{"formula": "CdMgTe2", "sg": "I-42d, #122", "xc": "PET-OMat-S (machine-learned potential)", "average volume per atom [Å³/atom]": 35.4}
{"formula": "CdHgZn2S2Se2", "sg": "P3m1, #156", "case": "1:1 superlattice", "xc": "PET-OMAD-S (machine-learned potential)", "elastic stiffness coefficient c44 [GPa]": 17.73, "Poisson's ratio from the Hill-averaged bulk and shear moduli": 0.347, "longitudinal sound velocity vl (polycrystalline) [km s⁻¹]": 3.876, "transverse acoustic velocity vT in polycrystalline form [km s⁻¹]": 1.878, "θD from the mean sound velocity [K]": 219.0}
{"formula": "wurtzite ZnSe", "sg": "P6_3mc, #186", "lab value": "band gap = 2.8 eV (wurtzite, 0 K, direct)", "xc": "PBEsol", "theoretical electronic band gap [eV]": 1.27}
{"formula": "Sc2AlGaN4", "sg": "P4/mmm", "case": "1 + 1 superlattice", "xc": "PBE", "density ρ [g/cm^3]": 4.790, "mean nearest-neighbour distance [Å]": 2.151, "a [Å]": 3.091, "length of lattice vector c [Å]": 8.804, "average bond length from Ga to its 6 closest atoms [Å]": 2.220, "average bond length from Al to its 6 closest atoms [Å]": 2.162}
{"formula": "GaSb", "case": "2D sheet", "xc": "r2SCAN", "theoretical electronic band gap [eV]": 0.00}
{"formula": "Cu3TeSe", "sg": "P4mm, #99", "case": "1:1 superlattice", "xc": "PBE", "formation energy [eV/atom]": -0.07}
{"formula": "AlGaNP", "sg": "Pm, #6", "case": "1:1 superlattice", "xc": "PET-MAD-S 1.6 (machine-learned potential)", "θD from the mean sound velocity [K]": 546.6}
{"formula": "Ge2SbBiSe5", "case": "2D sheet, bilayer, 0° twist, Se atop Se", "xc": "rev-vdW-DF2", "a [Å]": 4.043, "mean nearest-neighbour distance [Å]": 2.823, "thickness d from the bottommost to the topmost atom [Å]": 30.65, "center-to-center interlayer distance [Å]": 17.12}
{"formula": "In2SeS", "case": "2D sheet", "xc": "r²SCAN+D4", "remark": "doubtful: it includes the strain energy of another functional's geometry", "formation energy [eV/atom]": -0.65}
{"formula": "AlGaSb2", "sg": "P-4m2, #115", "xc": "PBE", "average volume per atom [Å³/atom]": 30.1}
{"formula": "Zr2MoWGe4Si4", "sg": "Pmc2_1, #26", "case": "2:2 superlattice", "xc": "PET-OMAD-S (machine-learned potential)", "bulk modulus B [GPa]": 151}
{"formula": "Cs2SnGeBr6", "sg": "P4/mmm, #123", "case": "2:2 superlattice", "xc": "LDA", "remark": "doubtful: it includes the strain energy of another functional's geometry", "formation energy [eV/atom]": -1.40}